palladium gallium bromide (PdGa2Br8) (space group No. 12)
functional: r2SCAN+rVV10
formation energy: -0.8 eV per atom

AcHTe (space group No. 187)
functional: r2SCAN+rVV10
nearest neighbours (Ac–H): 2.53 Å
nearest neighbours (Ac–Te): 3.41 Å